First-principles data

Formula & Case & Method & Remark & Result \\
\hline
methylated amorphous SiO2 (a model of SiOCH), with 2.8 Si-CH3 and 1.4 OH per nm² & reaction O-H* + Hf(NMe2)4 → O-Hf(NMe2)3* + HNMe2 (Hf(NMe2)4 = tetrakis(dimethylamido)hafnium) at a full inhibitor layer of acetic acid (bound by AcOH + OH* → C2H3O2* + H2O; 0.7 per nm²), 1.45 nm² cell & rev-vdW-DF2//r²SCAN+rVV10 & not checked against measurements; one patch of a glass that a learned potential made; the slab may have a lower form; the top may be a constrained point on the way into the layer & apparent barrier (transition state vs. separated reactants) -0.21 eV \\
pristine W(110) & reaction HfCp(NMe2)3 → C11H22HfN3* + H* (by C-H scission; HfCp(NMe2)3 = (cyclopentadienyl)tris(dimethylamido)hafnium) at a full inhibitor layer of 3-hexyne (bound by hexyne → C6H9* + ½ H2; 3.4 per nm²), less one molecule per cell,, cell footprint 1.48 nm² & r²SCAN+rVV10 & not checked against measurements & apparent barrier (transition state vs. separated reactants) -0.26 eV; activation energy Ea referenced to the adsorbed state 1.15 eV; ΔE‡ shift of the TS level by the inhibitor (inhibited − uninhibited, best site on each) 2.95 eV; energy of the adsorbed products relative to the separated reactants -0.84 eV \\
amorphous Si3N4 surface with 4.3 NH2 nm⁻² and 4.3 NH nm⁻² & reaction N-H* + HfCl4 → N-HfCl3* + HCl at a full inhibitor layer of dichlorodimethylsilane (bound by SiMe2Cl2 + H* → SiC2H6Cl* + HCl; 2.6 per nm²), cell footprint 1.16 nm² & HSE06-D3(BJ)//r²SCAN+rVV10 & not checked against measurements; its edge-sharing tetrahedra may be unusually reactive; one patch of a glass that a learned potential made; the slab has a lower form & apparent barrier (transition state vs. separated reactants) 0.46 eV; activation energy Ea referenced to the adsorbed state 1.21 eV; ΔE‡ shift of the TS level by the inhibitor (inhibited − uninhibited, best site on each) 1.95 eV; energy of the adsorbed products relative to the separated reactants -0.41 eV; reaction energy from the separated reactants to the separated products -0.05 eV \\
bare Ru(0001) & reaction HfCp(NMe2)3 → C11H22HfN3* + H* (by C-H scission; HfCp(NMe2)3 = (cyclopentadienyl)tris(dimethylamido)hafnium) at a full inhibitor layer of thiophene (bound by thiophene → C4H4S*; 2.5 per nm²), 1.57 nm² cell & rev-vdW-DF2//r²SCAN+rVV10 & not checked against measurements & apparent barrier (transition state vs. separated reactants) -0.06 eV; activation energy Ea referenced to the adsorbed state 0.77 eV; ΔE‡ shift of the TS level by the inhibitor (inhibited − uninhibited, best site on each) 2.27 eV; energy of the adsorbed products relative to the separated reactants -0.13 eV \\
amorphous Al2O3 with 7.2 OH per nm² & reaction O-[C3H9Si]* + MoO2Cl2 → O-MoOCl2(O[C3H9Si])* at a full inhibitor layer of chlorotrimethylsilane (bound by SiMe3Cl + H* → SiC3H9* + HCl; 2.7 per nm²), 1.11 nm² cell & ωB97M-V//r²SCAN+rVV10 & not checked against measurements; one patch of a glass that a learned potential made; the slab has a lower form & apparent barrier (transition state vs. separated reactants) 0.85 eV; activation energy Ea referenced to the adsorbed state 1.48 eV; energy of the adsorbed products relative to the separated reactants -0.46 eV \\